Formula & Symmetry & System & Method & Remark & E$_{f}$ [eV] \\
\hline
ordered Cs$_{0.5}$Na$_{0.5}$HO & No. 6 & neutral oxygen monovacancy (6-fold site), vs. pure elements, 48 atoms/cell & MS2 & doubtful: it includes the strain energy of another functional's geometry & 3.46 \\
TiSnS2Te2 & P3m1 & neutral Ti vacancy, 24-atom cell, from the pure elements & r2SCAN+D3(BJ) & - & 4.36 \\
Zn$_{2}$CdS$_{3}$ & No. 156 & neutral sulfur monovacancy (site 6 of 6), vs. pure elements, 36 atoms/cell & PET-MAD-S 1.6 (machine-learned potential) & - & 3.71 \\
MoCoNi3Si7 & R3m & neutral Co interstitial, 36-atom cell, from the pure elements & DFT (LDA) & doubtful: it includes the strain energy of another functional's geometry & -0.97 \\
ordered Sn$_{0.75}$Ge$_{0.25}$O$_{2}$ & No. 71 & neutral oxygen monovacancy (site 1 of 3), vs. pure elements, 24 atoms/cell & DFT (LDA) & doubtful: it includes the strain energy of another functional's geometry & 4.63 \\
Ga6P3Sb2As & P1 & neutral P-on-Ga antisite (site 2 of 3), 48-atom cell, from the pure elements & DFT-PBE & doubtful: it relaxed to a cell whose proportions differ from the given one's by over 8% & 1.90 \\
BiIn$_{2}$Ni$_{6}$Sb & No. 3 & neutral indium monovacancy (site 1 of 2), vs. pure elements, 30 atoms/cell & DFT-PBEsol & - & 2.76 \\
alpha-ZrSi & - & neutral oxygen interstitial, supercell size: 32 atoms, chemical potential limit: Si-rich & DFT-PBEsol & - & -1.99 \\
ordered Ga$_{0.5}$Al$_{0.5}$P$_{0.5}$Sb$_{0.5}$ & No. 25 & neutral antimony monovacancy, vs. pure elements, 32 atoms/cell & DFT (LDA) & doubtful: it includes the strain energy of another functional's geometry & 2.81 \\
Hf2GeSiO8 & I-4 & neutral Hf vacancy (site 2 of 2), 24-atom cell, from the pure elements & DFT-PBEsol & - & 17.47 \\
ordered Ta$_{0.5}$Nb$_{0.5}$N & No. 38 & neutral nitrogen monovacancy, +3% biaxial (11$\bar{2}$0) strain, 32-atom supercell, elemental reference states & DFT-r2SCAN & - & 3.23 \\
ordered W$_{0.5}$Mo$_{0.5}$N & No. 156 & neutral tungsten monovacancy (site 1 of 2), vs. pure elements, 32 atoms/cell & DFT-PBE & - & 0.08 \\
β-InCl & - & neutral hydrogen interstitial, supercell size: 24 atoms, chemical potential limit: Cl-rich & r2SCAN+rVV10 & doubtful & 1.13 \\
Be$_{2}$KBO$_{3}$F$_{2}$ & No. 155 & neutral potassium monovacancy, vs. pure elements, 36 atoms/cell & r2SCAN+D3(BJ) & doubtful: it includes the strain energy of another functional's geometry & 7.31 \\
MnS & No. 166 & neutral hydrogen interstitial, supercell size: 28 atoms, chemical potential limit: Mn-rich & DFT (LDA) & doubtful: it includes the strain energy of another functional's geometry & 1.05 \\
Hf$_{4}$C$_{3}$N & No. 221 & neutral carbon monovacancy, vs. pure elements, 32 atoms/cell & DFT-r2SCAN & - & 1.97 \\
WSeTe & - & neutral selenium monovacancy in a sheet, vs. pure elements, 36 atoms/cell & DFT-PBEsol & - & 3.02 \\
ordered In$_{0.25}$Ga$_{0.75}$P$_{0.75}$As$_{0.25}$ & No. 1 & neutral interstitial indium, vs. pure elements, 32 atoms/cell & DFT (LDA) & doubtful: it includes the strain energy of another functional's geometry & 3.76 \\
delafossite GaAgO$_{2}$ & No. 166 & neutral gallium monovacancy, vs. pure elements, 28 atoms/cell & vdW-DF2 & doubtful: it includes the strain energy of another functional's geometry & 6.99 \\
Al3N2P & P3m1 & neutral Al vacancy (site 3 of 6), 36-atom cell, from the pure elements & PET-OMat-S (machine-learned potential) & - & 5.14 \\
AlYO$_{3}$ & No. 74 & neutral oxygen monovacancy (5-fold site), vs. pure elements, 40 atoms/cell & DFT-PBEsol & - & 6.59 \\
Ru$_{2}$YSi$_{2}$ & No. 139 & neutral silicon monovacancy, vs. pure elements, 25 atoms/cell & DFT-PBEsol & - & 4.78 \\
CoBe & No. 221 & neutral cobalt-on-beryllium antisite defect, supercell size: 32 atoms, chemical potential limit: Co-rich & DFT-PBE & - & 0.65 \\
ordered Hf$_{0.25}$Zr$_{0.75}$O$_{2}$ & No. 115 & neutral hafnium-on-zirconium antisite defect (site 1 of 2), vs. pure elements, 48 atoms/cell & PET-OMat-S (machine-learned potential) & - & -0.27 \\
TiSrLiH$_{6}$ & No. 216 & neutral strontium monovacancy, vs. pure elements, 36 atoms/cell & DFT-PBE & doubtful: it includes the strain energy of another functional's geometry & 0.91 \\
C & No. 12 & neutral monovacancy (site 2 of 2), vs. pure elements, 36 atoms/cell & rev-vdW-DF2 & - & 7.80 \\
ordered Sn$_{0.5}$Ge$_{0.5}$O$_{2}$ & No. 65 & neutral oxygen monovacancy (next to 1 Ge and 2 Sn), vs. pure elements, 24 atoms/cell & SevenNet-l3i5 (machine-learned potential) & - & 3.86 \\
NiGa2S4 & - & neutral Ni vacancy in a sheet, 28-atom cell, from the pure elements & DFT-PBE & - & 1.13 \\
TaMo3 & R-3m & neutral Ta vacancy, 32-atom cell, Ta-rich & SevenNet-l3i5 (machine-learned potential) & - & 3.06 \\
WMo3Se4Te4 & P3m1 & neutral Te vacancy (site 3 of 4), 36-atom cell, from the pure elements & PET-MAD-S 1.6 (machine-learned potential) & doubtful: it includes the strain energy of another functional's geometry & 2.35 \\
In2S3 & R-3c & neutral S vacancy, 30-atom cell, In-rich & PET-MAD-S 1.6 (machine-learned potential) & - & 1.22 \\
ordered NaLiTe$_{0.5}$Se$_{0.5}$ & No. 160 & neutral sodium monovacancy (next to 6 Li, 3 Se and 1 Te), vs. pure elements, 24 atoms/cell & DFT-PBEsol & - & 2.47 \\